r2SCAN run on triclinic RbCu₅S₃ (No. 1), no spin finished: theoretical band-gap energy = 0.15 eV
r2SCAN run on rhombohedral UAs (No. 166) finished: theoretical band-gap energy = 0.00 eV [expt.: UAs (Fm-3m): band gap 0 eV (a metal, no gap)]
r2SCAN run on orthorhombic Ba₃Al₂Ge₂ (No. 71) finished: theoretical band-gap energy = 0.00 eV
HSE06 run on rhombohedral Li₃Mg₂SbTe₂ (No. 160) finished: theoretical band-gap energy = 2.37 eV
r2SCAN run on orthorhombic ScRe₂SiC (No. 63) finished: theoretical band-gap energy = 0.00 eV
r²SCAN+rVV10 run on rhombohedral Tl₂Zn₂O₃ (No. 155) finished: theoretical band-gap energy = 1.95 eV
PBEsol run on orthorhombic Tb₂Mg₃Ni₃ (No. 65) (remark: 4f levels left out) finished: theoretical band-gap energy = 0.00 eV
HSE06 run on tetragonal Be₃Te₂Br₂ (No. 122) finished: theoretical band-gap energy = 3.68 eV
r²SCAN+rVV10 run on monoclinic Y₂CuO₂Cl₃ (No. 11) finished: theoretical band-gap energy = 1.83 eV
PBE run on CaRuSi (P4/nmm) finished: theoretical band-gap energy = 0.00 eV
HSE06 run on monoclinic Cs₂BaNb₂O₇ (No. 12) finished: theoretical band-gap energy = 3.42 eV
DD-r²SCANH with spin-orbit coupling run on cubic Sr₂HfSiO₆ (No. 225) finished: theoretical band-gap energy = 7.14 eV